First-principles data

* clean cobalt (0001) surface, ordered monolayer of the alkyne C14H26 (R-C≡CH → RCC* + ½ H2, R = dodecyl), areal density 4.76 nm⁻², 1-molecule supercell: rev-vdW-DF2 (remark: not checked against measurements; uncertain by about 0.2 μB) change in the ferromagnetic slab's spin magnetic moment on monolayer formation -1.4 μB per molecule